Calculated properties

* tetragonal InBa2O3F (P4/nmm), F vacancy (V_F): r²SCAN with HSE06 band edges (remark: further charges may be stable) transition level ε(1+/0) measured from the VBM 2.66 eV, transition level ε(1+/0) measured down from the CBM 0.96 eV, transition level ε(0/1-) measured from the VBM 3.28 eV, transition level ε(0/1-) measured down from the CBM 0.34 eV